First-principles data

Calculations on the reaction between AlI3 and Co(tmeda)Cl2 giving AlClI3 and Co(tmeda)Cl on the Al/Co-terminated (110) facet of CoAl (all species adsorbed) (tmeda: tetramethylethylenediamine) with harmonic transition-state theory on r2SCAN+rVV10//rev-vdW-DF2 (remark: the same calculation in rev-vdW-DF2 missed its lab check on barriers; the energy of spin polarization is rev-vdW-DF2's; an adsorbate has partly split; may be too high, as its change with spin is borrowed; only an estimate, as no saddle converged; the slab's lower magnetic state isn't used; further bonds break past the saddle) yield a log10 of the forward reaction rate per site in s⁻¹ at unit coverages and 200 °C of 10.2, a log10 of the forward reaction rate per site in s⁻¹ at unit coverages and 300 °C of 10.7 and a log10 of the forward reaction rate per site in s⁻¹ at unit coverages and 400 °C of 11.0.

Calculations on an unsupported nanowire of diameter 1.24 nm with its axis along [110], made of tantalum phosphide TaP (space group #109) (36-atom Ta18P18 repeat unit, axial transport at 300 K) with RPBE on rescaled r2SCAN geometries (remark: not checked against measurements; partly reconstructed from the ideal cut; the k-mesh may miscount a channel) yield a G_ball of 4.73 G₀, a ballistic conductance normalised to cross-sectional area of 0.300 ×10¹⁵ S/m², a (G_bal/A)/(G_bal/A)_bulk of 5.61 and a conductivity relative to bulk at the same constant relaxation time of 2.80.

Calculations on the reaction HfCl4 → HfCl3* + Cl* at a full inhibitor layer of thiophene (bound by thiophene → C4H4S*; 2.5 per nm²) on bare Ru(0001) (1.57 nm² cell) with r2SCAN+rVV10 (remark: an unconfirmed saddle) yield a transition-state Hf–Cl distance (reacting atoms) of 3.16 Å, a transition-state Hf–Ru distance (reacting atoms) of 3.03 Å and a transition-state Cl–Ru distance (reacting atoms) of 2.90 Å.

Calculations on the gas-phase reaction AlH2(CF3) → AlH(CF3) + H with PBE0-D3(BJ) yield an Al-H internuclear distance to the outgoing ligand in the undissociated reactant of 1.575 Å, a total Wiberg-Mayer bond order to the leaving ligand of 0.93, a relaxed bond force constant k_relaxed for the bond that dissociates of 221 N/m, a sum of Bader atomic charges over the leaving ligand in the reactant of -0.72 e and a D_e (frozen fragment geometries) of 348 kJ/mol.

Calculations on the initial uptake of bis(ethylcyclopentadienyl)ruthenium after the inhibitor diethyl sulfide (100 Pa; a full layer wherever it stays) on bare Ru(0001) vs. methylated a-SiO2 as a SiOCH model (2.8 nm⁻² Si-CH3, 1.4 nm⁻² OH) (precursor partial pressure 10 Pa) with transition-state theory on rev-vdW-DF2//r2SCAN+rVV10 (no better than guessing on published processes) (remark: this method missed its lab check on sticking probabilities; first steps on ideal surfaces, not a film's selectivity; one patch of a glass that a learned potential made; the limits are for a further step that takes 1 s or no time; the slab may have a lower form; this approach missed its lab check on selectivity; uptake on Ru(0001) is rough; uptake on SiOCH may be too high) yield a lower bound on the base-10 logarithm of the uptake rate on Ru(0001) relative to SiOCH at 150 °C of 6.0 and an upper limit of the log10 uptake-rate ratio Ru(0001)/SiOCH at 150 °C of 9.0.

Calculations on gaseous InMe(nBu) (name: butyl(methyl)indium) with ωB97M-V without VV10//ωB97X-D3(BJ) yield a total dipole moment of 0.76 D.

Calculations on polar orthorhombic (Pca21) ZrO2 with Sc on 6.25% of the cation sites and V on 6.25% of the cation sites (stress-free, one quasi-random Zr28Sc2V2O64 cell) with PBEsol (remark: not checked against measurements) yield a calculated band gap (counting any defect levels) of 1.9 eV.

With DD-RSH-CAM, we obtain for Ir_{Al} in aluminum nitride AlN (remark: spin-orbit coupling matters here, and is left out; less sure for a partly filled d or f shell) an E(2+/+) - E_VBM of 2.04 eV, an E_CBM - E(2+/+) of 4.36 eV, an E(+/0) - E_VBM of 2.73 eV, an E_CBM - E(+/0) of 3.67 eV, an E(0/−) - E_VBM of 3.60 eV and an E_CBM - E(0/−) of 2.80 eV.